Calculated properties

r²SCAN gives ilmenite-type ZnSnO3 in R-3 (+2.25% shear strain between [11-20] and [0001]) an optical transition energy (median) of 9.115 eV, an E_strain of 0.573 meV atom⁻¹ and a stress in shear of 0.692 GPa. r²SCAN predicts that the sodium indium fluoride Na5InF8 in R-3m (initial structure: R-3m) has an optical transition energy (median) of 14.21 eV. LAK predicts that GeTiO3 in P4mm (cell parameters taken from GeZrO3) has an optical transition energy (median) of 6.388 eV. rev-vdW-DF2 predicts that HfSn3S3Se5 in P3m1 ((0001) plane strained biaxially by +2%) has an optical transition energy (median) of 3.573 eV, an E_strain of 7.434 meV atom⁻¹ and an average in-plane normal stress (+ tensile, − compressive) of 2.361 GPa. HLE17 gives O in Cmcm an optical transition energy (median) of 2.488 eV. r2SCAN+D3(BJ) predicts that krypton in Fm-3m has an optical transition energy (median) of 13.57 eV. r2SCAN+rVV10 predicts that 2H-tungsten telluride (at 1 GPa) has an optical transition energy (median) of 3.626 eV. r²SCAN gives Na4Y2ScInS8 in C2/m (+1% biaxial strain in the (100) plane) an optical transition energy (median) of 6.193 eV, an E_strain of 1.396 meV atom⁻¹ and an average in-plane normal stress (+ tensile, − compressive) of 1.080 GPa.